DFT results

Crystal	Case	Functional	Remark	Force opposing the fragment's departure at 23.04 fs [eV/Å]	Force opposing the fragment's departure at 47.04 fs [eV/Å]	Force opposing the fragment's departure at 77.04 fs [eV/Å]	Force opposing the fragment's departure at 116.04 fs [eV/Å]	Force opposing the fragment's departure at 167.04 fs [eV/Å]	Force opposing the fragment's departure at 229.57 fs [eV/Å]
rearranged form of bare monoclinic HfO2(001), then modified (O replaced by 2 F: 8.5 per nm²)	recoil ejection of HfF from the surface, kick along the outward normal to the group HfF as a whole, which has 1 Hf-O and 5 Hf-F bonds to the surface and whose Hf lies 1.57 Å below the highest atom, 1.06 nm² cell at 0 K, one trajectory after a recoil of 6.349 eV, the departing fragment being the kicked atoms with any ligands that hung on them, less any that have broken away	r²SCAN molecular dynamics	may be off, as the trajectory didn't conserve energy well	3.46	3.39	2.13	1.13	-0.04	-0.23